Computed values

[G₀W₀@r²SCAN, with the vacuum from r²SCAN] Ba₃(BO₃)As (P6₃/mmc), (101̄2) face (remark: about 0.6 eV more on a face of like energy): electron affinity by G0W0 at the most stable face = 0.03 eV, ionisation energy by G0W0 at the most stable face = 2.99 eV
[r2SCAN] Y₄SeS₂ (R3̄m): elongation of the equilibrium shape = 1.09, flatness of the equilibrium shape = 1, mean surface energy of the equilibrium shape = 0.734 J/m², formation energy of a 5 nm particle = -1.719 eV per atom
[r²SCAN+U+rVV10] BiNi₂SbO₆ (P1̄), (11̄2) face: surface energy = 1.19 J/m²
[r²SCANh] Hg₈Zn₇NiO₁₆ (R3̄m): density = 9.26 g/cm³, energy above competing phases = 62 meV/atom
[r²SCAN+rVV10] BaSrZnWO₆ (F4̄3m): shear modulus = 71 GPa, Young's modulus = 185 GPa
[a fit to the RPA's screening (on r²SCAN's bands)] La₂Zn₂O₅ (Pnma): inverse range of the screening = 1.41 Å⁻¹
[B3LYP] Ag₁₆Al₈B₈SeS₃₁ (P1): formation energy = -0.66 eV per atom
[r2SCAN] Ca₃Bi₂Ge₃O₁₂ (Ia3̄d): depth of the self-trapped hole's level = 1.29 eV, hole self-trapping energy = 0.463 eV
[HSE06+D3] AgMgGaTe₃ (C222₁): theoretical band gap = 1.94 eV
[HSE06] barium zincate (BaZnO₂) (P3₁21): complexity factor of the electrons in HSE06 = 1, electron mass in HSE06, in the lightest direction = 0.37 mₑ, electron mass in HSE06, in the heaviest direction = 0.41 mₑ, least vertical distance from the electrons' band to the next, near its edge, in HSE06 = 1.47 eV, assured complexity factor of the electrons in HSE06 = 1, assured density-of-states mass of the electrons in HSE06 = 0.39 mₑ
[r2SCAN] Dy₂Co₂Ga (Immm): shear modulus = 35 GPa, Young's modulus = 93 GPa
[HSE06] Sc₃InS₆ (R3): theoretical band gap = 2.40 eV
[PBE0] MnZr₁₅O₃₂ (P1): formation energy = -3.44 eV per atom
[r²SCAN+rVV10] magnesium selenite (MgSeO₃) (Pnma), (001) face: surface energy = 0.54 J/m²
[HSE06] lithium indium diselenide (LiInSe₂) (Pna2₁): theoretical band gap = 2.63 eV; vs experimental value: band gap = 2.83 eV (298 K)
[r2SCAN] Mg₃Al₄Rh(HPO₄)₄(PO₄)₄·8H₂O (P1), (010) face: surface energy = 0.77 J/m²